DFT results

rev-vdW-DF2 run on CH₂OH on (0001)-oriented ruthenium with a preadsorbed MeCp density of 1.9 × 10¹⁴ cm⁻², cell cross-section 1.59 nm^2 (remark: this method missed its lab check on clean surfaces; the clean surface's cell may differ in width) finished: change in adsorption energy from the clean surface (positive if weaker) = 0.10 eV
r²SCAN+rVV10//rev-vdW-DF2 run on MoOCl3 adsorbed on Mo(110) precovered with 7.1 CH3 per nm², 1.12 nm² cell (remark: the same calculation in rev-vdW-DF2 missed its lab check on clean surfaces; the layer rearranges into a higher form than its reference, and a lower one may exist; an adsorbed state may be short-lived; it may split as it lands) finished: change in adsorption energy from the clean surface (positive if weaker) = 2.66 eV
rev-vdW-DF2 run on Rh(CH₂CHCH₂)₂ adsorbed on N-precovered Rh(111) with 3.8 N atoms per nm², cell cross-section 1.57 nm^2 (remark: this method missed its lab check on clean surfaces; the clean surface was searched harder than the layer; the clean surface's cell may differ in width) finished: change in adsorption energy from the clean surface (positive if weaker) = 0.20 eV
rev-vdW-DF2 run on CH₃CHOH adsorbed on the Ir(111) surface with 1.9 preadsorbed Cp ligands per nm², cell cross-section 1.61 nm^2 (remark: this method missed its lab check on clean surfaces; the layer has a lower arrangement that the search missed; the clean surface's cell may differ in width) finished: change in adsorption energy from the clean surface (positive if weaker) = 0.15 eV